When an O atom (bonded to 3 In and 1 Ga; to 2 In and 1 Ga without the defect; 3.63 Å from the defect) at an O vacancy holding one H (charge -1; as H on metal; the missing O was bonded to 2 In and 1 Ga; nearest metals Zn at 1.5 Å, In at 1.9 Å, Zn at 2.1 Å, Zn at 2.6 Å and Ga at 3.0 Å) in InGaZnO4 (amorphous, quench rate = 270 K/ps) is calculated with DFT-r2SCAN (remark: such values missed their lab check; a learned potential made the glass; metals trap two of the electrons, and in HSE06 such forms are almost never as stable as charge +1; includes a lasting rearrangement of the glass), the electric quadrupole coupling constant C_Q of the O-17 nucleus is 4.27 MHz and the asymmetry ηQ of the quadrupole coupling tensor is 0.46.